Simulation summary

Compound; Symmetry; System; measured; Theory; Remark; WF [eV]
rhombohedral graphite (C); R-3m; sheet, 3 layers; C (graphene): work function 4.5 eV (monolayer, pristine, undoped); rev-vdW-DF2; doubtful; 4.46
Pt₄Pd; C2/m, monoclinic; (100) facet, 8.0 Å slab; -; DFT-r2SCAN; -; 5.54